DFT results

1. hydroxylated alpha-Al2O3 (0001) carrying 15.3 × 10¹⁴ bridging OH/cm², band of the bend of OH bonded to two Al (mixed with the rock of CH3 bonded to Si; the lower in wavenumber of 2 such; 2 modes per cell) at the reacting site after the step O-H* + SiMe2(NMe2)2 → O-SiMe2(NMe2)* + HNMe2, lateral cell size 1.4 nm²: rev-vdW-DF2 (remark: not checked against measurements; the product may have lower forms; less sure, as it couples to atoms that were held) surface-normal component of the infrared intensity per cell 18 km/mol